First-principles data

At the r²SCAN on HSE06 geometries level, Au on Si's site next to N on Si's site in diamond cubic Si (space group Fd-3m) (charge -1, spin 1/2, about Cs symmetry, nucleus: Au with 3 Si at 2.36 to 2.38 Å, part of the defect and with the most spin) (remark: transition-metal guests' couplings missed their lab check; the orbital term is left out, and may be large) shows a ¹⁹⁷Au isotropic hyperfine coupling constant of -46.1 MHz and an axial hyperfine constant b of the ¹⁹⁷Au nucleus (where A∥ = a + 2b) of 19.5 MHz. According to HSE06, an Au substitutional on Si in beta-trisilicon tetranitride (charge -2, spin 1/2, about C1 symmetry, nucleus: Au with 4 N at 2.04 to 2.16 Å, part of the defect and with the most spin) (remark: transition-metal guests' couplings missed their lab check; the orbital term is left out, and may be large) has a ¹⁹⁷Au isotropic hyperfine coupling constant of -54.6 MHz and an axial hyperfine constant b of the ¹⁹⁷Au nucleus (where A∥ = a + 2b) of 23.5 MHz.